Simulation summary

ZnGeAsP (I212121)
functional: BLYP
ΔH_mix relative to ZnGeAs2 (I-42d) and ZnGeP2 (I-42d): 8.086 meV per atom

Zn2Ge2As3P (C2, no. 5)
functional: SCAN
remark: doubtful: it includes the strain energy of another functional's geometry
ΔH_mix relative to ZnGeAs2 (I-42d) and ZnGeP2 (I-42d): 3.401 meV per atom